r²SCAN+rVV10 predicts that the etch step (*Si)SiCl3 + H(g) → *Si• + SiHCl3(g) (H• breaking the last Si-Si back bond) on Si(111) capped by a monolayer of H, one on each topmost Si (simulation cell with a 1.15 nm² cross-section parallel to the surface) has a change in zero-point energy from the separated reactants to the separated products of 0.20 eV.
r²SCAN+rVV10 predicts that the etch step (*Si)GeH3 + H(g) → *Si• + GeH4(g) (H• breaking the last Ge-Si back bond, from the Ge side; once the site has reacted with 2 H2) on Si0.5Ge0.5(100)-(2×1) surface, each dimer atom capped by one H (site with one Ge atom initially bonded to three H (1.53, 1.53, 1.54 Å) and one Si (2.39 Å), 1.22 nm² surface cell) (remark: one random arrangement of the alloy) has a change in zero-point energy from the separated reactants to the separated products of 0.15 eV.
r²SCAN+rVV10 predicts that the etch step *IrCl3 + *Cl → IrCl4(g) (the Ir is an adatom, and takes Cl from the terrace) on Ir(111) with its terrace covered by 5.9 Cl per nm² (simulation cell with a 1.02 nm² cross-section parallel to the surface) (remark: the open-shell product is less sure) has a ΔZPE for the step to the separated products of -0.04 eV.
r²SCAN+rVV10 gives the etch step (*O)2Si(CH3)2 + HF(g) → (*O)2SiF(CH3) + CH4(g) (HF replacing CH3) on amorphous SiO2 functionalized with Si-CH3 at 4.1 groups per nm² (1.45 nm² slab cell, reaction at the Si with starting bonds of 1.64 and 1.65 Å to O and 1.84 and 1.85 Å to C, of which the 1.84 Å one is cleaved) (remark: may include the release of crowding strain; one patch of a glass that a learned potential made; one site of one small amorphous model) a change in zero-point energy from isolated reactants to isolated products of 0.01 eV.